Within r2SCAN+rVV10, N2 adsorbed on hydroxylated β-Ga2O3(010), with 5.8 terminal OH and 5.8 bridging OH per nm² (coverage 0.73 per nm², intact) is found to have a nearest nonbonded approach of adsorbate N to surface Ga of 3.07 angstrom and a largest N-N bond length change, adsorbed minus free molecule of 0.001 angstrom.